Simulation summary

Crystal	Case	Method	Remark	Result
α-cristobalite SiO2(101) slab with single (Q3) silanols at a coverage of 4.9 nm⁻²	O atom (in C3H9O4Si; bonded to O and Si; accepting an H bond from O) of the adsorbed product of the step O-SiHMe(OEt)* + O3 → O-SiMe(OEt)(OOOH)* (earlier: SiHMe(OEt)2 binds at O-H and loses OEt as EtOH), adsorbed at a surface density of 0.61 × 10¹⁴ per cm²	HSE06 ΔSCF on r2SCAN+rVV10 geometries	its lab check passed, but had no case like this; the product may have lower forms; less sure, as electrons probably drifted into a level that the hole pulls down	core-level O 1s binding energy (from the vacuum level of the adsorbate-free surface, calibrated to one measured line) 538.91 eV; core-level O 1s binding-energy shift (relative to the substrate's own line) 0.96 eV
hydroxylated monoclinic HfO2(001), with 7.6 bridging OH per nm²	surface O atom (bonded to 2 Hf, and to C of the adsorbate; accepting an H bond from O; 0.1 Å below the adsorbate-free surface's top heavy atom) beside intact adsorbed hexafluoroacetylacetone (enol), coverage 0.95 per nm²	PBEsol ΔSCF on r2SCAN+rVV10 geometries	its lab check passed, but had no case like this; at best metastable, as a reacted form is lower	core-level O 1s binding energy (from the vacuum level of the adsorbate-free surface, calibrated to one measured line) 537.09 eV; core-level O 1s binding-energy shift (relative to the substrate's own line) 1.69 eV
bare (10-10) facet of hexagonal wurtzite ZnO	surface O atom (bonded to 2 Zn, and to Si of the adsorbate; 0.2 Å above the adsorbate-free surface's top heavy atom) beside reacted SiH2I2 (split into H2ISi (on O and Zn) and I (on Zn)), adsorbed at a surface density of 0.75 × 10¹⁴ per cm²	HSE06 ΔSCF on r2SCAN+rVV10 geometries	its lab check passed, but had no case like this; other products may be lower	core-level O 1s binding energy (from the vacuum level of the adsorbate-free surface, calibrated to one measured line) 536.50 eV; core-level O 1s binding-energy shift (relative to the substrate's own line) 1.13 eV
hydroxyl-covered monoclinic ZrO2(-111) with a bridging OH density of 4.5 × 10¹⁴ cm⁻²	surface O atom (bonded to H and 2 Zr; donating an H bond to O; 0.3 Å below the adsorbate-free surface's top heavy atom) beside intact adsorbed SiMe3(OEt), adsorbed at a surface density of 0.75 × 10¹⁴ per cm²	PBEsol ΔSCF on r2SCAN+rVV10 geometries	its lab check passed, but had no case like this; a bond of the surface opens	core-level O 1s binding energy (from the vacuum level of the adsorbate-free surface, calibrated to one measured line) 535.57 eV; core-level O 1s binding-energy shift (relative to the substrate's own line) 0.74 eV
hydroxylated α-Al2O3(0001) surface with 15.3 bridging OH groups per nm²	O atom (in a molecule with no bond to the surface; bonded to C; accepting 2 H bonds from O) of intact adsorbed EtCOOH, adsorbed at a surface density of 0.73 × 10¹⁴ per cm²	r2SCAN ΔSCF on r2SCAN+rVV10 geometries	-	core-level O 1s binding energy (from the vacuum level of the adsorbate-free surface, calibrated to one measured line) 536.56 eV; core-level O 1s binding-energy shift (relative to the substrate's own line) 2.32 eV; initial-state part of the O 1s shift (relative to the substrate's own line) 1.63 eV; final-state (screening) part of the O 1s shift (relative to the substrate's own line) 0.69 eV
hydroxylated β-Ga2O3(010) at a terminal OH coverage of 5.8 nm⁻² and a bridging OH coverage of 5.8 nm⁻²	surface O atom (bonded to 2 Ga, and to Mg of the adsorbate; 1.8 Å below the adsorbate-free surface's top heavy atom) beside the adsorbed product of the step O-H* + MgCp2 → O-Mg(C5H5)* + CpH, adsorbed at a surface density of 0.73 × 10¹⁴ per cm²	r2SCAN ΔSCF on r2SCAN+rVV10 geometries	its lab check passed, but had no case like this; the product may have lower forms	core-level O 1s binding energy (from the vacuum level of the adsorbate-free surface, calibrated to one measured line) 535.17 eV; core-level O 1s binding-energy shift (relative to the substrate's own line) -0.57 eV; initial-state part of the O 1s shift (relative to the substrate's own line) -0.79 eV; final-state (screening) part of the O 1s shift (relative to the substrate's own line) 0.22 eV
AlN(10-10), with one OH on each top Al and one H on each top N	surface O atom (bonded to H and Al, and to Zr of the adsorbate; donating an H bond to O; level with the adsorbate-free surface's top heavy atom; one of 2 alike) beside intact adsorbed ZrCl4, coverage 1.08 per nm²	HSE06 ΔSCF on r2SCAN+rVV10 geometries	its lab check passed, but had no case like this; the surface is metastable, as it has a lower form	core-level O 1s binding energy (from the vacuum level of the adsorbate-free surface, calibrated to one measured line) 536.95 eV
clean anatase-TiO2(101) slab	surface O atom (bonded to 2 Ti, and to Hf of the adsorbate; level with the adsorbate-free surface's top heavy atom; one of 3 alike) beside the adsorbed product of the step Hf(NMe2)3* → Hf(NMe2)2* + NMe2* (earlier: Hf(NMe2)4 dissociates at its bond to NMe2), adsorbed at a surface density of 0.86 × 10¹⁴ per cm²	HSE06 ΔSCF on r2SCAN+rVV10 geometries	its lab check passed, but had no case like this; the product may have lower forms	core-level O 1s binding energy (from the vacuum level of the adsorbate-free surface, calibrated to one measured line) 535.65 eV; core-level O 1s binding-energy shift (relative to the substrate's own line) 0.00 eV
Mo(110), with half a layer of O in threefold hollows (2×1)	O atom (bonded to C and Si; one of 2 alike) of intact adsorbed Si(OEt)4, coverage 0.89 per nm²	r2SCAN ΔSCF on r2SCAN+rVV10 geometries	its lab check passed, but had no case like this; at best metastable, as a reacted form is lower; the hole is probably overscreened in this small cell	core-level O 1s binding energy (from the Fermi level, calibrated to one measured line) 532.70 eV
bare (0001)-oriented cobalt surface	O atom (bonded to N, and to Co of the surface) of intact adsorbed N2O, adsorbed at a surface density of 1.19 × 10¹⁴ per cm²	PBEsol ΔSCF on r2SCAN+rVV10 geometries	at best metastable, as a reacted form is lower	core-level O 1s binding energy (from the Fermi level, calibrated to one measured line) 530.35 eV
OH-terminated amorphous InGaZnO4 (6.9 OH nm⁻²)	O atom (in Cl2HHfO; bonded to H and Hf, and to Ga of the surface; donating an H bond to O) of the adsorbed product of the step O-HfCl3* + H2O → O-HfCl2(OH)* + HCl (earlier: HfCl4 binds at O-H and loses Cl as HCl), adsorbed at a surface density of 0.86 × 10¹⁴ per cm²	HSE06 ΔSCF on r2SCAN+rVV10 geometries	its lab check passed, but had no case like this; one small patch, and a learned potential made the glass; the surface is metastable, as it has a lower form; the product may have lower forms	core-level O 1s binding energy (from the vacuum level of the adsorbate-free surface, calibrated to one measured line) 535.86 eV; core-level O 1s binding-energy shift (relative to the substrate's own line) 1.33 eV
Ir(111) with one fcc-bound O atom per four top-layer Ir atoms (2×2 periodicity)	O atom (in Cl3MoO; bonded to Mo, and to Ir of the surface) of reacted MoOCl4 (split into Cl3MoO (on Ir and O) and Cl (on Ir)), adsorbed at a surface density of 0.98 × 10¹⁴ per cm²	RPBE ΔSCF on r2SCAN+rVV10 geometries	its lab check passed, but had no case like this; other products may be lower	core-level O 1s binding energy (from the Fermi level, calibrated to one measured line) 530.36 eV